Calculated properties

| formula | system | method | remark | result |
|---|---|---|---|---|
| pristine Ge(100) with tilted dimers in a p(2×2) arrangement | reaction Si3H8 → SiH2(SiH3)* + SiH3*, 1.28 nm² slab cell, gas phase at 10 Pa | transition-state theory on r²SCAN+rVV10 | this method missed its lab check on sticking probabilities; a lower path may exist; with estimated vibrations | log10 of the prefactor of the reaction from the adsorbed state in s⁻¹ at 250 °C 13.2; log k (base 10, k in s⁻¹) for the surface reaction from the adsorbed state at 250 °C 4.1 |
| hydroxylated (0001) face of hexagonal La2O3 at an areal OH density of 10.0 nm⁻² | reaction O-H* + HfCp(NMe2)3 → O-Hf(C5H5)(NMe2)2* + HNMe2 (HfCp(NMe2)3 = (cyclopentadienyl)tris(dimethylamido)hafnium), 1.20 nm² supercell | ωB97M-V//r²SCAN+rVV10 | r2SCAN+rVV10 missed its lab check on barriers; the slab has a lower form; the surface has many forms, and lower ones may exist | ΔE_TS (vs. separated reactants) -1.06 eV |
| a-Si3N4 with an areal density of 4.3 per nm² for NH2 and 4.3 per nm² for NH | reaction N-H* + Ir(acac)3 → N-Ir(acac)2* + Hacac (Ir(acac)3 = tris(acetylacetonato)iridium), 2.33 nm² supercell | optB88-vdW//r²SCAN+rVV10 | not checked against measurements; its edge-sharing tetrahedra may be unusually reactive; one patch of a glass that a learned potential made; the slab has a lower form | reaction energy from the separated reactants to the adsorbed products -0.47 eV; overall reaction energy, separated reactants to separated products 0.90 eV; byproduct desorption energy, E_des 1.36 eV |
| amorphous MoO3 with a surface OH density of 4.1 per nm², a proxy for native molybdenum oxide, with the product of O-H* + MoO2Br2 → O-MoO2Br* + HBr in place | H2 adsorbed, 1.46 nm² slab cell, gas phase at 10 Pa | transition-state theory on r²SCAN+rVV10 | not checked against measurements; one patch of a glass that a learned potential made; the precursor's own reaction is doubtful | log10 θ_eq of the intact molecule at 250 °C, neglecting reactions -7.1 |
| amorphous HfO2 with 6.7×10¹⁴ OH/cm² | reaction [C2H5S2]* + HfCl4 → Cl* + [C2H5S2]HfCl3 at a full inhibitor layer of 1,2-ethanedithiol (bound by ethanedithiol + OH* → C2H5S2* + H2O; 3.3 per nm²), 1.19 nm² supercell | rev-vdW-DF2//r²SCAN+rVV10 | not checked against measurements; one patch of a glass that a learned potential made | reaction energy from the separated reactants to the adsorbed products -1.03 eV |
| amorphous SiO2 with 4.1×10¹⁴ OH/cm² | reaction O-[C5H10F3Si]* + Ru(EtCp)2 → O-Ru(EtCp)* + [C5H10F3Si]EtCp (Ru(EtCp)2 = bis(ethylcyclopentadienyl)ruthenium) at a full inhibitor layer of (dimethylamino)dimethyl(3,3,3-trifluoropropyl)silane (bound by SiMe2(C2H4CF3)(NMe2) + H* → SiC5H10F3* + C2H7N; 2.1 per nm²), 1.45 nm² slab cell, gas phase at 10 Pa | transition-state theory on r²SCAN+rVV10 | not checked against measurements; a higher saddle may lie on the way; one patch of a glass that a learned potential made; the slab has a lower form; with estimated vibrations | log10 of the net rate per site in s⁻¹ at 150 °C, ignoring competing reactions -40.6; log10 of the net rate per site in s⁻¹ at 250 °C, ignoring competing reactions -32.0; log10 of the net rate per site in s⁻¹ at 350 °C, ignoring competing reactions -26.6 |
| bare Mo(110) surface | reaction Ta(NtBu)(NMe2)3 → Ta(NtBu)(NMe2)2* + NMe2* (Ta(NtBu)(NMe2)3 = (tert-butylimido)tris(dimethylamido)tantalum) at a full inhibitor layer of butanethiol (bound by BuSH → C4H9S* + ½ H2; 5.9 per nm²), less one molecule per cell,, 1.54 nm² supercell | rev-vdW-DF2//r²SCAN+rVV10 | not checked against measurements; from a constrained structure, not a true saddle; the inhibitors move aside, over an unknown barrier | ΔE_TS (vs. separated reactants) 5.64 eV; ΔE_TS, inhibited minus uninhibited surface, each at its best site 9.04 eV |
| adsorbate-free amorphous Al2O3 | tetrakis(dimethylamido)hafnium adsorbed on a full inhibitor layer of aniline (bound by aniline → C6H6N* + H*; 2.7 per nm²), 1.11 nm² supercell | optB88-vdW//r²SCAN+rVV10 | not checked against measurements; one patch of a glass that a learned potential made | molecular adsorption energy (negative if bound) -1.56 eV |
| TiN(100) (clean surface) | reaction LaCp3 → C15H14La* + H* (by C-H scission, on the surface's metal atoms; LaCp3 = tris(cyclopentadienyl)lanthanum) at a full inhibitor layer of aniline (bound by aniline → C6H6N* + ½ H2; 4.5 per nm²), 1.78 nm² supercell | r²SCAN+rVV10 | not checked against measurements; other bonds change too | ΔE_TS (vs. separated reactants) 2.13 eV; ΔE_TS, inhibited minus uninhibited surface, each at its best site 2.26 eV; reaction energy from the separated reactants to the adsorbed products 2.08 eV |
| TiC(100) (clean surface) | bis(ethylcyclopentadienyl)ruthenium adsorbed on a full inhibitor layer of butanethiol (bound by BuSH → C4H9S* + H*; 2.5 per nm²), 1.21 nm² slab cell, gas phase at 10 Pa | transition-state theory on optB88-vdW//r²SCAN+rVV10 | not checked against measurements; with estimated vibrations | log10 θ_eq of the intact molecule at 250 °C, neglecting reactions -2.8 |
| bare Cu(111) surface | reaction [C4H11O3Si]* + Ru(tmm)(CO)3 → [C4H11O3Si]Ru(tmm)(CO)2* + CO (Ru(tmm)(CO)3 = tricarbonyl(trimethylenemethane)ruthenium) at a full inhibitor layer of butyltrihydroxysilane (bound by Si(nBu)(OH)3 → SiC4H11O3* + ½ H2; 5.4 per nm²), 1.48 nm² slab cell, gas phase at 10 Pa | transition-state theory on optB88-vdW//r²SCAN+rVV10 | not checked against measurements; from a constrained structure, not a true saddle; the final products' energy is unknown; the reference layer relaxed to a lower form; with estimated vibrations | log10 of the net rate per site in s⁻¹ at 150 °C, ignoring competing reactions -70.3; log10 of the net rate per site in s⁻¹ at 250 °C, ignoring competing reactions -57.1; log10 of the net rate per site in s⁻¹ at 350 °C, ignoring competing reactions -48.1 |
| bare W(110) surface | reaction [C8H17S]* + HfCl4 → Cl* + [C8H17S]HfCl3 at a full inhibitor layer of 1-octanethiol (bound by OctSH → C8H17S* + ½ H2; 6.1 per nm²), 1.48 nm² supercell | optB88-vdW//r²SCAN+rVV10 | not checked against measurements; the top may be a constrained point on the way into the layer | ΔE_TS (vs. separated reactants) 5.20 eV |
| Cu2O(100) with 5.6 bridging OH per 100 Å² (model for the native oxide on copper) | reaction O-H* + hexyne → O-(hexyne·H)* (with one of the surface's O pulled off it and onto the C; hexyne = 3-hexyne), 1.43 nm² supercell | r²SCAN+rVV10 | - | lower bound on the saddle-point imaginary frequency 105 cm-1; ZPE(TS) − ZPE(separated reactants) -0.03 eV |
| bare Rh(111) | reaction [C6H6N]* + HfCl4 → Cl* + [C6H6N]HfCl3 at a full inhibitor layer of aniline (bound by aniline → C6H6N* + ½ H2; 3.0 per nm²), 0.99 nm² cell, gas at 10 Pa | transition-state theory on rev-vdW-DF2//r²SCAN+rVV10 | not checked against measurements; from a constrained structure, not a true saddle; its electronic state is in doubt; r2SCAN+rVV10's magnetism here may be an artefact; with estimated vibrations | activation energy of the reaction from the adsorbed state, from the local Arrhenius slope at 250 °C 0.42 eV; log k (base 10, k in s⁻¹) for the surface reaction from the adsorbed state at 250 °C 9.0; log10 of the rate constant of the reverse reaction in s⁻¹ at 250 °C 5.8; log10 of the reaction probability per surface collision at 250 °C -0.4 |
| bare Ir(111) surface | reaction C4H9S* → C4H9* + S* at a full inhibitor layer of butanethiol (bound by BuSH → C4H9S* + ½ H2; 5.7 per nm²), 1.59 nm² supercell | transition-state theory on r²SCAN+rVV10 | this method missed its lab check on layers' densities and losses; the products may lie far above their lowest places; with estimated vibrations | log10 of the rate constant of the reverse reaction in s⁻¹ at 250 °C 7.7 |
| GaN(0001), with OH on three in four of the top Ga atoms and H2O on the rest | MoO2Cl2 adsorbed, 1.05 nm² cell | transition-state theory on optB88-vdW//r²SCAN+rVV10 | not checked against measurements; includes a rearrangement of the surface; the polar slab has an unscreened field; the slab has a lower form | molecular desorption activation energy from the local Arrhenius slope at 250 °C 1.25 eV; log10(k_des/s⁻¹) for molecular desorption at 150 °C 4.7; log10(k_des/s⁻¹) for molecular desorption at 250 °C 7.6; log10(k_des/s⁻¹) for molecular desorption at 350 °C 9.5; log10(k_des/s⁻¹) for molecular desorption at 450 °C 10.9 |